Pd4CuGa (space group C2/m) | DFT-r2SCAN | total magnetic moment per atom 0.00 Bohr magnetons per atom
monoclinic Li2C2O4 (space group P21/c, monoclinic) | r2SCAN+rVV10 | total magnetic moment per atom 0.00 Bohr magnetons per atom
hexagonal Ni3Sc7 (space group P63mc, hexagonal) | DFT-r2SCAN | total magnetic moment per atom 0.26 Bohr magnetons per atom
tetragonal V8InY7O32 (space group I-4, tetragonal) | DFT-r2SCAN | total magnetic moment per atom 0.00 Bohr magnetons per atom